Calculated properties

tetragonal HfZrNi2Au2Si4 (P-4m2), 1 + 1 superlattice
functional: WC
electronic density of states near the Fermi level (within about 0.4 eV): 0.371 states/eV per atom

hexagonal ZrAuGa (P63/mmc)
functional: r2SCAN
compression modulus: 136 GPa

tetragonal USTe (P4/nmm)
functional: r2SCAN
mean atomic volume: 26 Å³ per atom

cubic Cr2P (dichromium phosphide) (Fm-3m)
functional: MGGAC
net magnetization: 1.9 μB/atom

NbVC2 (Pmmn), 2 + 2 superlattice
functional: PBEsol
θD from the mean sound velocity: 843.7 K

tetragonal FrCsPtH2 (I4mm), 1 + 1 superlattice
functional: PBEsol
ΔEf: -0.3 eV atom⁻¹

WPd2Au (R-3m)
functional: r2SCAN
mean atomic volume: 16 Å³ per atom

Ca2MoWO8 (P2/c), 2 + 2 superlattice
functional: r2SCAN
computed band gap: 3.9 eV

trigonal YLu (P-3m1), 4 + 4 superlattice
functional: r2SCAN
ΔEf: 0.0 eV atom⁻¹

tetragonal BaCaAu6Ga2 (P4mm), 2 + 2 superlattice
functional: PBEsol
crystallographic density Dx: 11.36 g/cc
mean nearest-neighbour (NN) spacing: 2.689 Å
unit-cell edge length a: 4.502 Å
lattice parameter c: 21.62 Å
mean interatomic distance between barium and its 18 nearest neighbouring atoms: 3.589 Å
mean interatomic distance between calcium and its 18 nearest neighbouring atoms: 3.505 Å

tetragonal K2TiCl5 (P4/mmm)
functional: HSE06
net magnetization: 0.1 μB/atom

trigonal MnMoIr6 (P-3m1), 2 + 2 superlattice
functional: PBEsol
electronic density of states near the Fermi level (within about 0.4 eV): 0.811 states/eV per atom
spin polarization near the Fermi level: 38.03 %
largest atomic spin magnetic moment: 2.516 Bohr magnetons

orthorhombic Mn3Co (Pmmn)
functional: PBEsol
ΔEf: -0.1 eV atom⁻¹

hexagonal Zr6FeSe2 (P-62m)
functional: r2SCAN
mean atomic volume: 19 Å³ per atom

rhombohedral Mg2PdCu3 (R-3m)
functional: HSE06
remark: doubtful: it includes the strain energy of another functional's geometry
ΔEf: -0.3 eV atom⁻¹

tetragonal Fe2PtPdSi2 (P4mm)
functional: PBEsol+DMFT
maximum dynamically screened moment of a d shell in the paramagnetic state: 1.364 Bohr magnetons
largest instantaneous d-shell magnetic moment: 2.061 Bohr magnetons
quasi-particle mass in units of the bare band mass: 2.983